DFT results

1. AlGeSe in R-3m: r2SCAN+rVV10 density ρ 4.08 g/cm^3, energy above the convex hull of competing phases 13 meV atom⁻¹, crystal binding energy relative to isolated atoms 4.08 eV per atom
2. HoSc3Se in Pbcm: r²SCAN average surface energy γ_avg of the Wulff particle 0.67 J m⁻², Wulff area ratio A_{hkl}/A_total for the dominant form 61 %, particle flatness (Wulff model) 2.44
3. Ba16CuAl6TaSb8S40 in Cm: HSEsol calculated electronic band gap Eg with SOC included 1.67 eV, density ρ 4.26 g/cm^3, energy above the convex hull of competing phases 18 meV atom⁻¹
4. Ni6IrAl6Si2 in R-3m: OFR2 density ρ 6.85 g/cm^3, D(EF) 0.37 per eV per atom